Compound & Space group & Theory & Remark & net spin moment [Bohr magnetons per atom] \\
\hline
Ga4SeS3 & R3m, No. 160 & DFT-r2SCAN & - & 0.0 \\
Cu6CsO8 & Immm, No. 71 & DFT-r2SCAN & the magnetic order is undecided & 0.0 \\